- Ba₂BiInSe₅(010) surface (Cmc2₁, #36): DFT (r2SCAN) ionization energy 5.53 eV
- AlGeTe₃(0001) surface (R-3, #148): r2SCAN+D4 ionization energy 5.56 eV
- scheelite NaReO₄(101) surface: DFT (r2SCAN) ionization energy 7.44 eV
- CuPt-type InGaAs₂(11-20) surface: DFT (r2SCAN) ionization energy 5.09 eV
- TlFeBr3 (Pnma), (011) surface: r2SCAN+rVV10 ionization energy 5.20 eV
- Cd₄BeS₅(210) surface (I-4, #82): DFT (r2SCAN) ionization energy 6.34 eV
- 1T-SnS₂(0001) surface: r2SCAN+rVV10 ionization energy 7.08 eV; vs measured: SnS2 (P-3m1): ionisation energy = 6.44 eV (single crystal, 300 K, slight surface contamination, possible band bending, XPS)
- Sr₃AlSb₃(001) surface (Cmce, #64): r2SCAN+rVV10 ionization energy 3.72 eV
- spinel ZnSc₂O₄(100) surface: DFT (r2SCAN) ionization energy 5.73 eV
- Nd₃AlSe₆(110) surface (Cmc2₁, #36): r2SCAN+rVV10 (remark: 4f levels left out) ionization energy 4.92 eV
- Ti₈O₁₃(11-23) surface (R-3, #148): DFT (r2SCAN) ionization energy 3.70 eV
- SiSe(010) surface (Cmc2₁, #36): DFT (r2SCAN) ionization energy 4.92 eV